Simulation summary

formula, space group, system, functional, softest optical mode frequency at q = 0 (negative if unstable) [cm-1]
LaNi₂As₂, I4/mmm, biaxially strained by -1.5% in the (001) plane, PET-MAD-S 1.6 (machine-learned potential), 53.36